Relaxed structures from a DFT study of B on C's site next to Cl on C's site in SiC (P63mc); 4H polytype, on the C site with 4 Si at 1.88 to 1.90 Å and the C site with 4 Si at 1.89 Å

They can include metastable forms, forms that only their symmetry keeps from distorting, and reference structures, such as a clean host or a free molecule. Many lattices were held, and may come from another functional. Learned potentials proposed many of the starting structures, and made any amorphous part.

A supercell with the defect (1 B, 78 C, 1 Cl and 80 Si atoms, charge -2), relaxed in r2SCAN:
160
Lattice="-6.1558 10.6622 0 7.6948 -2.6655 -10.0772 -12.3116 -5.3311 0" pbc="T T T"
Si -0.002 -5.33 -10.065
Si -6.176 -0.036 -10.071
Si -3.078 -0.017 -10.057
Si 0.027 -0.035 -10.069
Si -7.734 2.66 -10.07
Si 1.574 2.661 -10.069
Si 0.004 5.34 -10.063
Si 1.605 -2.677 -10.036
Si 4.565 -2.66 -10.039
Si -4.87 2.512 -9.987
Si -1.298 2.521 -9.961
Si -3.074 6.009 -9.815
C -6.151 -5.316 -8.203
C -3.078 -5.332 -8.2
C -7.704 -2.67 -8.21
C -4.614 -2.66 -8.202
C -1.534 -2.662 -8.209
C 1.508 -2.631 -8.15
C 4.657 -2.621 -8.155
C -9.239 -0.002 -8.19
C -6.18 -0.033 -8.189
C -3.058 -0.029 -8.183
C 0.009 0.005 -8.181
C 3.079 0.002 -8.191
C -10.781 2.656 -8.209
C -7.732 2.661 -8.188
B -4.62 2.66 -8.152
C -1.489 2.652 -8.15
C 1.558 2.667 -8.181
C -0.001 5.334 -8.177
C -6.167 5.363 -8.185
C -3.058 5.335 -8.1
Si -4.62 -6.231 -7.581
Si -6.16 -3.543 -7.581
Si -3.067 -3.548 -7.581
Si -0.01 -3.535 -7.552
Si -7.705 -0.904 -7.559
Si -4.619 -0.887 -7.553
Si -1.529 -0.903 -7.557
Si -9.252 1.78 -7.56
Si 3.087 1.772 -7.558
Si -7.693 4.443 -7.554
Si 1.54 4.444 -7.552
Si -3.068 7.155 -7.604
Si 1.537 -0.882 -7.54
Si 4.632 -0.871 -7.546
Si -3.056 1.747 -7.538
Si -6.197 1.753 -7.534
Si 0.038 1.765 -7.529
Si -1.54 4.444 -7.538
Si -4.623 4.474 -7.539
Si -0.002 7.124 -7.549
C -7.686 -6.199 -5.668
C -9.239 -3.553 -5.666
C -6.189 -3.527 -5.714
C -3.044 -3.531 -5.714
C -10.773 -0.888 -5.658
C -7.703 -0.889 -5.666
C -4.62 -0.889 -5.674
C -1.534 -0.888 -5.661
C 1.54 -0.878 -5.65
C -12.316 1.773 -5.654
C -9.241 1.773 -5.663
C -10.775 4.4 -5.715
C -7.704 4.444 -5.671
C -6.156 7.111 -5.657
C -3.076 7.132 -5.664
C -6.18 1.766 -5.637
C -3.06 1.768 -5.639
C 0.007 1.777 -5.646
C -1.537 4.44 -5.648
C -4.624 4.467 -5.639
Si -6.096 -5.293 -5.051
Si -7.698 -2.665 -5.055
Si -4.615 -2.721 -5.055
Si -10.776 2.664 -5.051
Si -4.621 2.672 -5.063
Si -9.292 5.363 -5.057
Si -1.543 8.016 -5.051
Si -9.223 -5.33 -5.042
Si -10.767 -2.665 -5.033
Si -1.536 -2.667 -5.05
Si -12.314 0.002 -5.034
Si -9.23 0.002 -5.037
Si -6.154 -0.008 -5.036
Si -3.082 -0.009 -5.036
Si 0 -0.002 -5.029
Si -7.703 2.674 -5.037
Si -1.539 2.664 -5.026
Si -6.168 5.333 -5.037
Si -3.083 5.354 -5.047
Si -4.611 7.999 -5.044
Si -10.774 6.218 -3.255
C -9.249 -5.332 -3.154
C -7.694 -2.671 -3.164
C -4.616 -2.597 -3.159
C -6.157 -0.004 -3.15
C -3.077 0.001 -3.151
C -13.857 2.659 -3.158
C -4.617 2.67 -3.17
C -12.378 5.292 -3.152
C -9.172 5.294 -3.156
C -3.074 5.333 -3.152
C -7.7 7.988 -3.154
C -10.772 -2.666 -3.148
C -12.306 0.002 -3.147
C -9.23 -0.001 -3.147
C -0.01 -0.003 -3.144
C -10.769 2.67 -3.149
C -7.694 2.66 -3.144
C -1.534 2.669 -3.142
C -6.151 5.332 -3.145
C -4.621 7.998 -3.149
Si -7.708 -4.451 -2.534
Si -10.782 -4.446 -2.523
Si -12.309 -1.775 -2.517
Si -9.227 -1.78 -2.52
Si -6.154 -1.778 -2.518
Si -3.08 -1.774 -2.517
Si -13.851 0.887 -2.529
Si -10.765 0.89 -2.519
Si -7.682 0.886 -2.513
Si -4.618 0.896 -2.53
Si -1.548 0.889 -2.508
Si -12.325 3.546 -2.535
Si -15.391 3.553 -2.526
Si -9.22 3.553 -2.521
Si -6.154 3.553 -2.527
Si -3.081 3.555 -2.529
Si -7.689 6.209 -2.523
Si -4.615 6.22 -2.529
Si -6.163 8.878 -2.519
C -4.616 0.938 -0.654
Cl -10.736 6.223 -0.654
C -10.79 -4.444 -0.631
C -12.308 -1.774 -0.628
C -9.234 -1.782 -0.629
C -6.212 -1.778 -0.649
C -13.85 0.874 -0.635
C -10.762 0.886 -0.628
C -7.673 0.884 -0.621
C -1.55 0.898 -0.621
C -15.393 3.548 -0.627
C -12.324 3.505 -0.644
C -9.222 3.524 -0.614
C -6.152 3.559 -0.624
C -3.076 3.559 -0.633
C -13.889 6.22 -0.646
C -7.666 6.22 -0.613
C -4.607 6.223 -0.632
C -9.171 8.898 -0.644
C -6.155 8.879 -0.626
Si -10.773 -2.664 -0.004
Si -12.304 -0.002 -0.005
Si -9.212 0 -0.008
Si -0.024 -0.002 -0.008
Si -4.611 2.673 -0.007
Si -1.539 2.665 -0.007
Si -3.076 5.325 -0.011
Si -4.621 7.997 0
